DFT results

At the r2SCAN+rVV10 level, VCp2 adsorbed on α-cristobalite SiO2(101) with 4.9 single silanols per nm² (coverage 0.61 per nm², intact) shows a shortest nonbonded V···H distance between adsorbate V and surface H of 2.99 Å and a maximum adsorption-induced V–C bond length change of -0.012 Å.